DFT results

elementary step CH₃CC* + * → CH₃C* + C* on Ru(0001); RPBE//rev-vdW-DF2 (remark: not checked against measurements); energy of reaction with all species adsorbed separately -0.28 eV
amorphous hydrogenated silicon carbonitride (a-SiCN:H) containing 39 at.% hydrogen (Si₃₆N₂₂C₂₈H₅₄ model), reaction Si-N + HF → Si-F + H-N of one molecule with one Si-N bond, site-averaged over 3 representative bonds; r2SCAN+rVV10 (remark: this method missed its lab check on reaction energies; the glass is a bond-switching model; at some sites the attacked bond doesn't fully break); E(product) − E(empty glass) − E(free molecule) -0.28 eV
Si(100)(2×1) saturated with one OH/H pair per dimer (all OH on one side of the row), reaction Si-H* + SiMe3(NMe2) → Si-SiMe3* + HNMe2 (SiMe3(NMe2) = (dimethylamino)trimethylsilane), 1.18 nm² surface unit cell; r2SCAN+rVV10 (remark: not checked against measurements); ΔE_rxn (separated reactants → adsorbed products) -0.23 eV; reaction energy from the separated reactants to the separated products 0.09 eV; byproduct desorption energy, E_des 0.31 eV
the reaction HI* → H* + I* on Si-terminated TiSi(210) (axes b < c < a); optB88-vdW//rev-vdW-DF2 (remark: not checked against measurements); energy of reaction with all species adsorbed separately -1.14 eV
W(110) (clean surface), reaction MoOCl4 → MoOCl3* + Cl* at a full inhibitor layer of ethanol (bound by EtOH → C2H5O* + ½ H2; 6.7 per nm²), 1.48 nm² surface unit cell; optB88-vdW//r2SCAN+rVV10 (remark: not checked against measurements; includes a rearrangement of the surface); ΔE_rxn (separated reactants → adsorbed products) -2.04 eV
splitting of Ta(CH₃O)₂* into Ta(CH₃O)* and CH₃O* on the TaSi₂(101̄2) surface with silicon as the outermost layer; RPBE//rev-vdW-DF2 (remark: this method puts whole depositions too far uphill); energy of reaction with all species adsorbed separately -0.15 eV
a-SiO₂ (4.1 OH/nm²), reaction MeSH → SMe* + H* (by S-H scission, opening one of the surface's Si-O bonds; MeSH = methanethiol), 1.45 nm² surface unit cell; optB88-vdW//r2SCAN+rVV10 (remark: not checked against measurements; one patch of a glass that a learned potential made; the slab has a lower form); ΔE_rxn (separated reactants → adsorbed products) 0.08 eV
hydroxylated α-Al₂O₃(0001) with 15.3 bridging OH/nm², reaction O-H* + O-TiCl3* → (O)2TiCl2* + HCl (later ligand exchange; following O-H* + TiCl4 → O-TiCl3* + HCl; the grafted Ti is bonded to one O and two OH of the surface), surface cell area 1.37 nm²; RPBE//r2SCAN+rVV10 (remark: not checked against measurements); energy change of reaction, final state = separated products 0.60 eV; reaction energy ΔE before by-product desorption, products adsorbed 0.46 eV; E_des (product) 0.14 eV
AlH₂F_ads → AlH₂_ads + F_ads on aluminum-terminated Al₃Ti(110); r2SCAN+rVV10//rev-vdW-DF2 (remark: this method puts whole depositions too far uphill); energy of reaction with all species adsorbed separately 0.46 eV
reaction Al(C2H5)(dmap)* → Al(C2H5)* + dmap* on Al/Ni-terminated NiAl(110), dmap: 1-dimethylamino-2-propoxide; optB88-vdW//rev-vdW-DF2 (remark: this method puts whole depositions too far uphill); energy of reaction with all species adsorbed separately 0.86 eV
reaction MoCp(CO)2(NO)* + O* → Mo(cyclo[CCHCHCHCH])(CO)2(NO)* + OH* on Mo(110); optB88-vdW//rev-vdW-DF2 (remark: this method puts whole depositions too far uphill; a ligand is bound by another atom than usual); energy of reaction with all species adsorbed separately 1.01 eV
otherwise H-terminated 4H-SiC(0001̄) with bilayer steps, reaction Br* + H* → HBr(g) (recombinative desorption) at two neighbouring atoms of a step's edge (Si-Br and Si-H), surface cell area 2.62 nm²; rev-vdW-DF2//r2SCAN+rVV10 (remark: not checked against measurements); reaction energy ΔE before by-product desorption, products adsorbed 3.74 eV